Simulation summary

(001) Ag3Te2 surface in #113, 10.2-Å-thick slab / PBEsol / surface energy γ 0.3 J/m2
(001) MgNiO3 surface in #62, 4.9-Å-thick slab / r2SCAN / surface energy γ 1.5 J/m2
Ca3MgIn4 in P4/mmm, (110) surface, 13.1 Å film / HSEsol (remark: doubtful: it includes the strain energy of another functional's geometry) / surface energy γ 0.7 J/m2
(110) MgSc3Ru2 surface in #123, 4.5-Å-thick slab / LDA (remark: doubtful: it includes the strain energy of another functional's geometry) / surface energy γ 1.6 J/m2
NaZrS2 in R-3m, (11-20) surface, 3.6 Å film / PET-OMat-S (machine-learned potential) / surface energy γ 0.6 J/m2
(100) Mg6AuGa surface in #139, 12.3-Å-thick slab / PET-MAD-S 1.6 (machine-learned potential) / surface energy γ 0.7 J/m2
(110) Pb4SnS5 surface in #87, 19.7-Å-thick slab / r2SCAN+rVV10 / surface energy γ 0.4 J/m2
(100) Y4Ru3Ni surface in #139, 7.1-Å-thick slab / HISS (remark: doubtful: it includes the strain energy of another functional's geometry) / surface energy γ 1.8 J/m2
(100) SrCuO2 surface in #63, 8.9-Å-thick slab / BEEF-vdW (remark: doubtful: it includes the strain energy of another functional's geometry) / surface energy γ 1.0 J/m2
(100) Au2Ag3Zn6 surface in #12, 6.2-Å-thick slab / PBEsol / surface energy γ 0.9 J/m2
(100) SrLa2Sn2 surface in #127, 13.5-Å-thick slab / SG4 (remark: doubtful: it includes the strain energy of another functional's geometry) / surface energy γ 1.1 J/m2
In2NAs in Pmc21, (110) surface, 10.1 Å film / CHGNet 0.3.0 (machine-learned potential) / surface energy γ 0.2 J/m2
(110) AgCu2 surface in #139, 9.6-Å-thick slab / HSE06 (remark: doubtful: it includes the strain energy of another functional's geometry) / surface energy γ 1.0 J/m2
Ni in Fm-3m, (111) surface, 12.0 Å film / MEAM (force field) / surface energy γ 1.6 J/m2; vs observed: Ni (Fm-3m): mean surface energy = 2.28 J/m² (crystal-vapor)
(001) CoAl12 surface in #204, 11.1-Å-thick slab / PBEsol / surface energy γ 1.1 J/m2
(11-20) In3GaAsSb3 surface in #160, 8.9-Å-thick slab / SevenNet-l3i5 (machine-learned potential) / surface energy γ 0.3 J/m2
(11-20) BeZn3Se4 surface in #160, 3.9-Å-thick slab / PET-OMat-S (machine-learned potential) / surface energy γ 0.2 J/m2
(11-20) BaPdSbO6 surface in #149, 10.5-Å-thick slab / mBEEF (remark: doubtful: it includes the strain energy of another functional's geometry) / surface energy γ 1.0 J/m2
TiNb in P4/nmm, (110) surface, 9.2 Å film / PET-OMat-S (machine-learned potential) / surface energy γ 1.7 J/m2
(10-10) PdTl2F6 surface in #164, 10.2-Å-thick slab / r2SCAN / surface energy γ 0.2 J/m2
Sr2CaP4 in Fdd2, (010) surface, 4.3 Å film / SCAN (remark: doubtful: it includes the strain energy of another functional's geometry) / surface energy γ 0.6 J/m2
(100) Ti4N3 surface in #139, 4.2-Å-thick slab / r2SCAN / surface energy γ 1.6 J/m2
(10-10) RhPdAs surface in #189, 22.3-Å-thick slab / r2SCAN+D3(BJ) / surface energy γ 1.9 J/m2
Zr3Ti2TaN6 in C2/m, (010) surface, 14.0 Å film / HISS (remark: doubtful: it includes the strain energy of another functional's geometry) / surface energy γ 2.6 J/m2
Fr2SnI4 in I4/mmm, (001) surface, 9.6 Å film / HSE12s (remark: doubtful: it includes the strain energy of another functional's geometry) / surface energy γ 0.1 J/m2
NaO in Immm, (010) surface, 12.1 Å film / HSE06 / surface energy γ 0.5 J/m2
SrS3 (strontium trisulfide) in #41, (100) facet, 13.5-Å-thick slab / HISS (remark: doubtful: it includes the strain energy of another functional's geometry) / surface energy γ 0.3 J/m2
KSrRhH6 in F-43m, (110) surface, 5.4 Å film / r2SCAN+D3(BJ)-ATM / surface energy γ 0.5 J/m2
(110) Ti2W surface in #139, 9.0-Å-thick slab / PBEsol / surface energy γ 2.3 J/m2
CaZn3Al in I4mm, (100) surface, 4.2 Å film / r2SCAN / surface energy γ 1.0 J/m2
Mn5Ir in P-62m, (10-10) surface, 7.6 Å film / MACE-MPA-0 (machine-learned potential) / surface energy γ 2.6 J/m2
Pb3SnS3Se in R3m, (11-20) surface, 10.4 Å film / SG4 (remark: doubtful: it includes the strain energy of another functional's geometry) / surface energy γ 0.4 J/m2